Computed values

At the ωB97M-V//ωB97X-D3(BJ) level, the reactant complex (RC) for the ligand-exchange reaction RhHCl2 + BH3 → RhH2Cl + BH2Cl in the gas phase (S = 1) (remark: not checked against measurements) shows an enthalpy at 298 K relative to the separated reactants of -65.4 kJ/mol.

At the PW6B95-D3(BJ)//ωB97X-D3(BJ) level, the product complex of the gas-phase reaction Mo(MeCp)(CO)2(NO) + SiH(OSiH3)3 → MoH(CO)2(NO) + Si(OSiH3)3(cyclo[C(CH3)CHCHCHCH]) (singlet; second reactant: a molecular model of a hydride; surface modeled: silica) (remark: not checked against measurements) shows an enthalpy at 298 K relative to the separated reactants of 137.0 kJ/mol.